First-principles data

formula & system & functional & remark & +1/-1 CTL referenced to the VBM of amorphous In$_{2}$O$_{3}$ [eV] \\
\hline
Al on In's site with added F near the interface of amorphous HfO2 on amorphous In2O3 & 6.7 Å into the amorphous In2O3 from interface 1 & HISS & one site in one model; the glass itself may hold the carrier; includes a wider rearrangement of the stack; involves a charge at which the stack's own anions bond to each other; the same calculation in HSE06 missed its lab check & 2.22 \\